Compound  Case  Functional  Remark  Minimum E_seg with respect to an equivalent bulk CuAl2 site (negative if bound) [eV]
Si substituting for Al at the (101)[010] symmetric tilt grain boundary in θ-CuAl2  1.08 solute atoms per nm²  r2SCAN  not checked against measurements; a lower structure of the clean boundary exists  -0.06